As2AlB3N6 [#156], at 8 gigapascals / GFN1-xTB (tight binding) / density of electronic states g(E) within roughly 0.4 eV on either side of the Fermi level: 0.225 states/eV per atom
ordered ReTe1.75S0.25 [#8] / rev-vdW-DF2 / density of electronic states g(E) within roughly 0.4 eV on either side of the Fermi level: 0.343 states/eV per atom
Mg10TlIn [C2], -1.2% biaxial strain in the (001) plane / r²SCAN / density of electronic states g(E) within roughly 0.4 eV on either side of the Fermi level: 0.357 states/eV per atom / total energy per atom referenced to zero strain: 1.536 meV atom⁻¹ / avg. in-plane stress (+ = tension): -0.912 GPa
ordered PtSe1.5Te0.5 [#164], +2% biaxial strain parallel to (0001), zero out-of-plane strain / PBE+D3(BJ) / density of electronic states g(E) within roughly 0.4 eV on either side of the Fermi level: 0.323 states/eV per atom / total energy per atom referenced to zero strain: 11.95 meV atom⁻¹ / avg. in-plane stress (+ = tension): 4.476 GPa
AlB5N3P3 [#38] / WC (remark: doubtful) / density of electronic states g(E) within roughly 0.4 eV on either side of the Fermi level: 0.135 states/eV per atom
WTiC [Pna21] / GGA-PBE / density of electronic states g(E) within roughly 0.4 eV on either side of the Fermi level: 0.449 states/eV per atom
In2Sc4N3Sb3 [#156], in the In2Al4N3Sb3 lattice / r2SCAN+SOC / density of electronic states g(E) within roughly 0.4 eV on either side of the Fermi level: 0.349 states/eV per atom
Lu2CuGa8 [#123] / GGA-PBEsol / density of electronic states g(E) within roughly 0.4 eV on either side of the Fermi level: 0.373 states/eV per atom
MgNi2P [Pnma] / GGA-PBE / density of electronic states g(E) within roughly 0.4 eV on either side of the Fermi level: 0.387 states/eV per atom
Ta3SbSe10 [#99] / r2SCAN+rVV10 / density of electronic states g(E) within roughly 0.4 eV on either side of the Fermi level: 0.315 states/eV per atom
Mo3Nb3Al2C4 [#164], uniaxial strain ε = -1.5% along [11-20] / LAK / density of electronic states g(E) within roughly 0.4 eV on either side of the Fermi level: 0.478 states/eV per atom / total energy per atom referenced to zero strain: 3.144 meV atom⁻¹ / σ (uniaxial, tension positive): -5.107 GPa
NbWCN [#25] / GGA-PBE / density of electronic states g(E) within roughly 0.4 eV on either side of the Fermi level: 0.127 states/eV per atom